Simulation summary

* Cr3NbO7 (space group P-1, No. 2): PBE+U E_f -2.33 eV/atom
* La2CoCuSb4 (space group P-4m2): revPBE (remark: doubtful) E_f -0.60 eV/atom
* ordered InP0.5As0.5 (space group R3m, No. 160): PBE+D3 E_f -0.25 eV/atom
* L12 InPt3 (space group Pm-3m, No. 221): DFT (PBEsol) E_f -0.38 eV/atom
* HfVNiSi2 (space group I-4m2): DFT (PBE) (remark: doubtful: it includes the strain energy of another functional's geometry) E_f -0.51 eV/atom
* ordered AlSb0.75As0.25 (space group P-43m, No. 215): DFT (PBEsol) E_f -0.17 eV/atom
* AgInOS (space group R3m, No. 160): MACE-MPA-0 (machine-learned potential) E_f -0.61 eV/atom
* Pb5C3Ge2 (space group P3m1): DFT (PBEsol) E_f 1.07 eV/atom
* HfPdSiW (space group Pmmm, No. 47): DFT (PBEsol) (remark: doubtful: it includes the strain energy of another functional's geometry) E_f -0.34 eV/atom
* TiNbS4 (space group P-4m2): DFT (PBE) E_f -0.78 eV/atom
* GeSiCSn (space group P3m1): DFT-LDA (remark: doubtful: it includes the strain energy of another functional's geometry) E_f 0.46 eV/atom
* sodium metabismuthate (space group C2/m, No. 12): DFT (r2SCAN) E_f -1.24 eV/atom
* zirconium(IV) silicate (space group I4_1md, No. 109): MACE-MPA-0+D3(BJ) (machine-learned potential) E_f -3.04 eV/atom [experimental value: ZrSiO4 (zircon, I41/amd): formation enthalpy = -2034.2 kJ/mol (298 K)]
* ordered Hf0.5Zr0.5N (space group P-3m1, No. 164), ordered, space group P-3m1, 12% unlike pairs: PET-MAD-S 1.6 (machine-learned potential) E_f -1.94 eV/atom
* lithium hexachloroniobate (space group R-3, No. 148): DFT (PBE) E_f -1.54 eV/atom
* Cd2HgTe3 (space group P3m1, No. 156): LAK E_f -0.42 eV/atom
* O4RbScTi (space group I4mm, No. 107): DFT (PBE) (remark: doubtful: it includes the strain energy of another functional's geometry) E_f -2.62 eV/atom
* ordered Ge0.75Si0.25 (space group P-4m2, No. 115): SevenNet-0 (machine-learned potential) E_f -0.01 eV/atom
* O2PbSn (space group P2_1/m, No. 11): DFT-LDA E_f -1.42 eV/atom
* brownmillerite In2O5Sr2 (space group Ima2, No. 46): optB88-vdW (remark: doubtful: it includes the strain energy of another functional's geometry) E_f -2.42 eV/atom
* ordered Sn0.25Si0.75O2 (space group C2, No. 5): DFT (r2SCAN) (remark: doubtful: it includes the strain energy of another functional's geometry) E_f -2.64 eV/atom
* HfLu2O7Si (space group Cm, No. 8): DFT (PBEsol) E_f -3.32 eV/atom
* potassium lutetium tetrafluoride (space group R-3m, No. 166): DFT (r2SCAN) (remark: doubtful: it includes the strain energy of another functional's geometry) E_f -3.92 eV/atom
* sylvanite AgAuTe4: DFT (r2SCAN) E_f -0.09 eV/atom